[HSE06] PdAu4In, film, in (100) orientation,, approximately 9 Å thick, indexed in the ordered unit cell, with Ag on the outermost Au sites: work function Φ = 4.16 eV